Task: estimate the DFT-r2SCAN result for a PtGe contact to GaN (000-1).
Answer: interface energy 1.35 J/m²

Task: estimate the DFT-r2SCAN result for a Zr2Ga contact to Si (110).
Answer: interface energy -0.08 J/m²

Q: What does DFT-r2SCAN give for C49-TiSi2 on 3C-SiC(001)?
A: The interface energy is 2.30 J/m².

Q: What does DFT-r2SCAN give for a ScCo contact to Si (111)?
A: The interface energy is -0.23 J/m².

Task: estimate the DFT-r2SCAN result for the Co–Cu bimetal interface.
Answer: interface energy 0.438 J/m² and work of separation 3.534 J/m²

Q: What does DFT-r2SCAN give for a Sb contact to InAlAs2 (001)?
A: The interface energy is 0.48 J/m².

Q: What does DFT-r2SCAN give for a TiCo3 contact to Si (111)?
A: The interface energy is 0.25 J/m².

Q: What does DFT-r2SCAN give for TaCr2 on GaN(000-1)?
A: The interface energy is 1.30 J/m².